DFT results

1. cubic SrTiO₃ (Pm-3m) with a 6.25% Y fraction on the Sr sublattice (1.0×10²¹ cm⁻³), host at its undoped r2SCAN lattice constants, with an ordered array of neutral impurities: r2SCAN meta-GGA (remark: not checked against measurements; forms that distort the whole host were lower) change in Fermi level penetration into the conduction band caused by the spin–orbit interaction (undoped host, rigid-band model, matched electron concentration) 0.010 eV
2. F-43m GaSb host with carbon incorporated at 3.12% of the antimony lattice positions (5.5×10²⁰ cm⁻³), periodically arranged neutral dopants, cell fixed to the undoped r2SCAN+rVV10 one: r2SCAN meta-GGA (remark: not checked against measurements) (E_VBM − EF)_SOC − (E_VBM − EF)_noSOC for the rigid-band pristine host with the same number of holes 0.173 eV
3. diamond (Fd-3m) with As on 0.781% of the C sites (1.4×10²¹ cm⁻³), periodic array of neutral dopants, at the undoped r2SCAN lattice: r2SCAN meta-GGA (remark: not checked against measurements) change in Fermi level penetration into the conduction band caused by the spin–orbit interaction (undoped host, rigid-band model, matched electron concentration) 0.000 eV